Calculated properties

HSE06 defect energies in mass action predicts that 4H-SiC, doped with 10^17.8 cm⁻³ Al, grown at 1550 °C with anion share 1 has a log10 p (cm^-3) of 16.91, a log10 of the solid solubility limit in atoms/cm³ of 19.38 and a dopant supersaturation of -1.09 eV.
HSE (33% exact exchange) defect energies in mass action gives SnS with Na impurities at 10^18.3 cm⁻³, grown at 350 °C under conditions corresponding to 1 on a scale from anion-poor (0) to anion-rich (1) a log10 p (cm^-3) of 18.53 and a dopant supersaturation of -0.211 eV.